Calculated properties

An In atom (bonded to 5 O; to 6 O without the defect; 2.45 Å from the defect) at an O vacancy holding one H (charge +1; as H on metal; the missing O was bonded to 1 In, 1 Ga and 2 Zn; nearest metals Ga at 1.9 Å, Zn at 2.3 Å, Zn at 2.4 Å, In at 2.5 Å and Zn at 3.2 Å) in amorphous InGaZnO4 was studied in DFT-r2SCAN (remark: such values missed their lab check, which had only other elements; a learned potential made the glass), where its ¹¹⁵In nuclear quadrupole coupling constant (C_Q) equals -256 MHz and its EFG tensor asymmetry equals 0.43.
Within r2SCAN ΔSCF on r2SCAN+rVV10 geometries, a surface O atom (bonded to Si, and to C of the adsorbate; 0.1 Å above the adsorbate-free surface's top heavy atom) beside reacted CO2 (inserted into a surface Si-O bond) on dried non-crystalline SiO$_2$ with strained, surface-exposed Si and free OH at an areal density of 1.4 nm⁻² (coverage 0.69 per nm²) (remark: its lab check passed, but had no case like this; one small patch, and a learned potential made the glass; the surface is metastable, as it has a lower form; other products may be lower) is found to have an O 1s binding energy (referenced to the vacuum level of the adsorbate-free surface, calibrated to one measured line) of 538.97 eV, an O 1s core-level shift with respect to the substrate line of 0.80 eV, an initial-state contribution to the O 1s core-level shift relative to the substrate peak of 0.56 eV and a final-state (screening) contribution to the O 1s binding energy shift from the substrate line of 0.24 eV.